{"compound": "HfZrO4", "space_group": "Pc", "system": "Sc on Hf's site next to Sc on Hf's site, an ordered alloy, in its lowest form at each charge", "method": "HSE", "remark": "not checked against measurements", "ΔEf (q = 0) at a hydrostatic volume change ΔV/V0 = -1.5% [meV]": 68, "ΔEf (q = 0) at a hydrostatic volume change ΔV/V0 = +1.5% [meV]": -74, "E_form(ε_biax = -2%) − E_form(ε_biax = 0), (001) plane, q = 0 [meV]": -36, "E_form(ε_biax = +2%) − E_form(ε_biax = 0), (001) plane, q = 0 [meV]": -17, "formation energy change ΔE_form of the defect in charge state 0 (uniaxial stress ∥ [100], -1% strain) [meV]": -53, "formation energy change ΔE_form of the defect in charge state 0 (uniaxial stress ∥ [100], +1% strain) [meV]": 45}
{"compound": "monoclinic hafnia", "space_group": "#14", "system": "Ca-Ti pair (Ca(Hf)–Ti(Hf)), charge-state-specific ground-state geometry", "method": "HSE", "remark": "the pair may not be bound; the supercell may bias an open shell's anisotropy; not checked against measurements", "ΔE^f (q = -3, EF = Ev, hydrostatic, ΔV/V0 = -1.5%) [meV]": 199, "ΔE^f (q = -3, EF = Ev, hydrostatic, ΔV/V0 = +1.5%) [meV]": -160, "ΔE_form (-2% biaxial strain, (001) plane, q = -3, EF at VBM) [meV]": 499, "ΔE_form (+2% biaxial strain, (001) plane, q = -3, EF at VBM) [meV]": -419, "change in defect formation energy at -1% strain under uniaxial stress along [100], charge state -3, Fermi level at the VBM [meV]": 162, "change in defect formation energy at +1% strain under uniaxial stress along [100], charge state -3, Fermi level at the VBM [meV]": -162}